Calculated properties

HSE06 predicts that the point defect C_i^{0} in Ti2ZnAl (No. 123) (32-atom supercell) has a density of states within about 0.4 eV of the Fermi level of 0.612 states/eV per atom.

HSE06 predicts that the point defect N_C (site 2 of 3) in Zr4Ta2C5 (No. 12) (1/15 substitution) has a density of states within about 0.4 eV of the Fermi level of 0.237 states/eV per atom.

PBEsol predicts that the point defect V_Cd^{0} in Mg2Ag3Cd3 (No. 187) (24-atom supercell) (remark: doubtful) has a density of states within about 0.4 eV of the Fermi level of 0.287 states/eV per atom.

r²SCAN+rVV10 predicts that Mn2Fe3PtNi2 (No. 6) has a density of states within about 0.4 eV of the Fermi level of 0.624 states/eV per atom, a spin polarisation near the Fermi level of -48.60 % and a largest spin moment on one atom of 3.727 μB.

TM predicts that Zr substituting for Ti in B19 TiPt (Pmma) (25% Zr) has a density of states within about 0.4 eV of the Fermi level of 0.945 states/eV per atom.

HSE06 gives YPdAs2 (No. 12) a density of states within about 0.4 eV of the Fermi level of 0.505 states/eV per atom.

r2SCAN predicts that Co substituting for Cu (site 1 of 2) in La3Cu2BiO8 (P4mm) (1 in 4) has a density of states within about 0.4 eV of the Fermi level of 0.125 states/eV per atom and a largest spin moment on one atom of 2.455 μB.

LDA predicts that Mg2YAg (No. 63) has a density of states within about 0.4 eV of the Fermi level of 0.657 states/eV per atom.

r2SCAN gives the point defect V_Si^{0} (4-fold site) in La2Pt4InSi3 (No. 115) (30-atom supercell) a density of states within about 0.4 eV of the Fermi level of 0.543 states/eV per atom.

HSE06 gives the point defect Cl_N in ordered Ti2Sn0.5Si0.5N (No. 187) (1/8 substitution) a density of states within about 0.4 eV of the Fermi level of 0.490 states/eV per atom.

r2SCAN predicts that the point defect Hf_Ti^{0} (site 2 of 3) in HfTi5N6 (No. 123) (48-atom supercell) has a density of states within about 0.4 eV of the Fermi level of 0.401 states/eV per atom.

HSEsol gives Sr2Pd4As3 (No. 5) a density of states within about 0.4 eV of the Fermi level of 0.294 states/eV per atom.

r2SCAN gives HfCuSn (No. 157) a density of states within about 0.4 eV of the Fermi level of 0.408 states/eV per atom.

HSE12s predicts that Cd substituting for Bi in BaPd4Bi2 (P42/mnm) (1 in 8) has a density of states within about 0.4 eV of the Fermi level of 0.425 states/eV per atom.

r²SCAN+D3(BJ) gives the point defect Nb_Si in Cr3Si-type trimolybdenum silicide (1/8 substitution) a density of states within about 0.4 eV of the Fermi level of 0.519 states/eV per atom.

PBEsol gives Zr6GaBi2 (No. 189) a density of states within about 0.4 eV of the Fermi level of 0.498 states/eV per atom, a shear modulus (Hill average) of 54.86 GPa, a Young's modulus (Hill average) of 141.5 GPa, an elastic constant C11 of 191.0 GPa, an elastic constant C12 of 85.63 GPa and an elastic constant C13 of 79.31 GPa.

HSE06 predicts that ordered Zr1.5Ti0.5Ta3Si4 (No. 1) has a density of states within about 0.4 eV of the Fermi level of 0.287 states/eV per atom and an energy of mixing from Ti2Ta3Si4 and Zr2Ta3Si4 in the P21/c structure of 2.837 meV/atom.

SCAN+rVV10 predicts that the point defect P_Cu in Ba2CuO3 (No. 71) (20% P doping) (remark: doubtful: the average over energy may be far from the value at the Fermi level itself, and can even change the other way) has a density of states within about 0.4 eV of the Fermi level of 0.124 states/eV per atom.

HISS predicts that Y2ZnGa3 (No. 156) has a density of states within about 0.4 eV of the Fermi level of 0.374 states/eV per atom.

BEEF-vdW gives Ni3Pt (P63/mmc) a density of states within about 0.4 eV of the Fermi level of 1.634 states/eV per atom, a spin polarisation near the Fermi level of -65.91 % and a largest spin moment on one atom of 0.701 μB.

SOGGA gives Pd3Au4AgSn8 (No. 164) a density of states within about 0.4 eV of the Fermi level of 0.377 states/eV per atom.

HSE06 gives the point defect Sn_Si (next to 1 Mo, 5 Si, 2 V and 2 W) in ordered VW0.5Mo0.5Si4 (No. 10) (1/16 substitution) a density of states within about 0.4 eV of the Fermi level of 0.274 states/eV per atom.

WC predicts that CuAuSn (No. 216) has a density of states within about 0.4 eV of the Fermi level of 0.344 states/eV per atom.

HSE06 predicts that a neutral Mn interstitial in LaMn4Al8 (I4/mmm) (26-atom cell) (remark: not the ground state) has a density of states within about 0.4 eV of the Fermi level of 0.369 states/eV per atom, a spin polarisation near the Fermi level of -34.20 %, a net spin moment of the cell of 28.27 μB and a largest spin moment on one atom of 3.675 μB.

HSE06 gives Fe2Pd8Au (No. 12) a density of states within about 0.4 eV of the Fermi level of 0.410 states/eV per atom, a spin polarisation near the Fermi level of -46.87 % and a largest spin moment on one atom of 3.821 μB.

PBEsol gives the point defect K_Sr (site 2 of 2) in Sr3Fe2CoO9 (No. 164) (1/9 substitution) a density of states within about 0.4 eV of the Fermi level of 0.333 states/eV per atom, a spin polarisation near the Fermi level of -51.47 %, a net spin moment of the cell of 28.09 μB and a largest spin moment on one atom of 2.503 μB.

r2SCAN predicts that Sr substituting for W in WP2 (C2/m) (1 in 12) has a density of states within about 0.4 eV of the Fermi level of 0.319 states/eV per atom.

rev-vdW-DF2 predicts that Ta substituting for Zr (15-fold site) in Zr5Ge3 (P63/mcm) (5% Ta) has a density of states within about 0.4 eV of the Fermi level of 0.578 states/eV per atom.

PBEsol gives the point defect W_Hf in HfNb4MoN6 (No. 146) (1/4 substitution) a density of states within about 0.4 eV of the Fermi level of 0.198 states/eV per atom.

r²SCAN+rVV10 predicts that the point defect Se_P in trimolybdenum phosphide (No. 121) (25% Se doping) has a density of states within about 0.4 eV of the Fermi level of 0.690 states/eV per atom.

GFN1-xTB (tight binding) predicts that the point defect Fe_Mo (next to 2 S and 4 Se) in a sheet of NbMo3S4Se4 (11.1% Fe doping) has a density of states within about 0.4 eV of the Fermi level of 0.490 states/eV per atom.

r2SCAN predicts that the point defect N_i^{0} in AgSn2TeSe3 (No. 166) (28-atom supercell) has a density of states within about 0.4 eV of the Fermi level of 0.263 states/eV per atom.